compound, space group, system, functional, remark, result
CaPbTi2O6, "Amm2, No. 38", "Ti_{i}[0], simulation box of 40 atoms", DFT-r2SCAN, doubtful, net magnetic moment of the simulation cell (spin only) 0.002 Bohr magnetons
1T-zirconium(IV) telluride, -, "zirconium-site vanadium, 1/9 substitution", optB88-vdW, -, average DOS within approximately ±0.4 eV of the Fermi level 0.367 states/eV per atom; spin polarization ratio near the Fermi energy 26.10 %; net magnetic moment of the simulation cell (spin only) 1.788 Bohr magnetons; max. atomic spin moment m_s 1.846 Bohr magnetons
(100)-oriented strontium dioxide surface, "Immm, No. 71", slab thickness = 6.3 Å, DFT-PBEsol, -, γ_surf 0.86 J/m^2
zinc monosulfide, "Cm, No. 8", "Si_{Zn} (site 2 of 5), 1/15 substitution", DFT-HSE06, -, a-axis length 6.659 Å; b lattice parameter 3.812 Å; lattice parameter c 16.13 Å; average distance from the dopant site to its 4 nearest neighbors 2.480 Å; ΔV_atom/V_atom 0.679 %
UPt2Si2, Fmmm, "Lu substituting for U, 1 in 6", DFT-PBEsol, -, substitutional energy -1.39 eV
AgAuSn2Sb2, Pca21, -, DFT-PBEsol, -, average DOS within approximately ±0.4 eV of the Fermi level 0.369 states/eV per atom
HfAuAg, -, "(110) thin film, thickness ≈ 8 Å", DFT-r2SCAN, -, computed band gap 0.00 eV
Sc3ZrN4, "Cmmm, No. 65", "Va_{Zr}[0], simulation box of 32 atoms", r²SCAN+D3(BJ), -, average DOS within approximately ±0.4 eV of the Fermi level 0.012 states/eV per atom
Ti4SiN3, "P63/mmc, No. 194", -, DFT-r2SCAN, -, E_form -1.65 eV atom⁻¹
Pd2NiZn, "Fm-3m, No. 225", "Ag_{Pd}, 1/16 substitution", PBEsol+DMFT, -, maximum long-time d-shell magnetic moment in the paramagnetic phase 0.808 Bohr magnetons; max. instantaneous d moment 1.021 Bohr magnetons
(11-20)-oriented Fe2Co surface, "P-6m2, No. 187", slab thickness = 3.6 Å, DFT-PBEsol, -, γ_surf 2.88 J/m^2
Sr4HfCoO8, "Cmmm, No. 65", "O_{i}[0], simulation box of 28 atoms", DFT-HSE06, -, computed largest gap near E_F 2.259 eV; computed occupied-unoccupied gap 2.259 eV; net magnetic moment of the simulation cell (spin only) 2 Bohr magnetons; max. atomic spin moment m_s 1.037 Bohr magnetons
cubic perovskite BaOsO3, -, -, DFT-r2SCAN, -, average DOS within approximately ±0.4 eV of the Fermi level 0.342 states/eV per atom; spin polarization ratio near the Fermi energy -26.99 %; max. atomic spin moment m_s 1.012 Bohr magnetons
(100)-oriented HfCo2Al5 surface, "I4/mmm, No. 139", slab thickness = 5.9 Å, DFT-PBEsol, -, work function 4.52 eV
ZnAlGaSiAs4, I-4, -, DFT-r2SCAN, -, B_0 75 GPa
Hf2Ge, I4/mcm, "As substituting for Ge, 1 in 8", DFT-r2SCAN, -, substitutional energy -0.59 eV